Σ61 (954)[-111] symmetric tilt grain boundary in bcc Mo by r2SCAN (remark: this method missed its lab check) → E_GB 1.51 J/m², excess volume per area, ΔV/A 0.15 Å
hcp-Ti symmetric tilt GB, GB plane (202̄3), tilt axis [12̄10] by RPBE (remark: the same calculation in r2SCAN missed its lab check) → E_GB 0.626 J/m²
(312) twin interface in C11b-type WSi₂ by RPBE (remark: not checked against measurements) → E_GB 1.877 J/m²
the Σ9 (221)[1-10] symmetric tilt grain boundary in rock-salt TiN by PBEsol (remark: not checked against measurements) → E_GB 2.474 J/m²
Σ5(110)/(71̄0)[001] asymmetric tilt GB in fcc Cu by PBEsol (remark: the same calculation in r2SCAN missed its lab check) → E_GB 1.091 J/m²
the Σ89 (850)[001] symmetric tilt grain boundary in fcc Ir by PBEsol (remark: the same calculation in r2SCAN missed its lab check) → E_GB 2.156 J/m²
hcp-Ru symmetric tilt GB, GB plane (112̄5), tilt axis [11̄00] by RPBE (remark: the same calculation in r2SCAN missed its lab check) → E_GB 1.956 J/m²
(415̄3) twin boundary in MoP with the WC structure by RPBE (remark: not checked against measurements) → E_GB 1.741 J/m²
the Σ3 (112)[1-10] symmetric tilt grain boundary in fluorite NiSi2 by PBEsol (remark: not checked against measurements) → E_GB 0.587 J/m²
Σ7 (321)[-111] symmetric tilt grain boundary in rock-salt TiC by r2SCAN (remark: not checked against measurements) → E_GB 2.554 J/m², excess volume per area, ΔV/A 0.33 Å
Σ97 (978)[11-2] symmetric tilt grain boundary in bcc Ta by PBEsol (remark: the same calculation in r2SCAN missed its lab check; may depend on the cell's size) → E_GB 1.484 J/m²
twin boundary on (210) in the C54 phase of TiSi₂, axes labelled shortest to longest as a, b, c by PBEsol (remark: not checked against measurements) → E_GB 1.771 J/m²